[DD-r²SCAN] monoclinic zirconium dioxide, Cl_O defect, on the O site with 3 Zr neighbours at a mean 2.09 Å, net spin 0 μB at charge +1 and 1 μB at charge 0 (remark: the host also self-traps holes; such values missed their lab check): vertical luminescence energy for valence-band hole capture, initial defect charge 0 = 4.36 eV
[DFT-r2SCAN] silicon-I, (Bi_Si + Bi_Si) complex, net spin 0 μB at charge +2 and 1 μB at charge +1 (remark: one charge is never the lowest (negative U); the pair isn't bound at some charges; depends on the cell's size; such energies were too low in their lab check): Eem^vert (e⁻ capture, initial q = +2) = 0.29 eV, vertical optical ionization energy, electron to the conduction band, initial charge state +1 = 0.32 eV, vertical luminescence energy for valence-band hole capture, initial defect charge +1 = 0.46 eV, vertical optical ionization energy, hole to the valence band, initial charge state +2 = 0.48 eV
[DD-r²SCAN] wurtzite AlN [P63mc], Sc on Al's site next to interstitial H, net spin 0 μB at charge +1 and 1 μB at charge 0, in a metastable form at charge 0 (remark: one charge is never the lowest (negative U); such values missed their lab check): Eem^vert (e⁻ capture, initial q = +1) = 0.37 eV, vertical optical ionization energy, electron to the conduction band, initial charge state 0 = 2.55 eV, vertical luminescence energy for valence-band hole capture, initial defect charge 0 = 4.10 eV, vertical optical ionization energy, hole to the valence band, initial charge state +1 = 6.28 eV
[DFT-HSE06] monoclinic hafnia [P2₁/c], (Hᵢ + W_Hf) complex, net spin 1 μB at charge 0 and 2 μB at charge -1 (remark: the host also self-traps holes; such energies were too low in their lab check): vertical luminescence energy for valence-band hole capture, initial defect charge -1 = 3.33 eV